{"formula": "TiCu₂Ga", "sg": "#123", "xc": "vdW-DF-cx", "mean atomic volume [A^3/atom]": 13}
{"formula": "Na₂PdPtP₂S₈", "sg": "#69", "xc": "SCAN+rVV10", "theoretical energy gap [eV]": 1.2}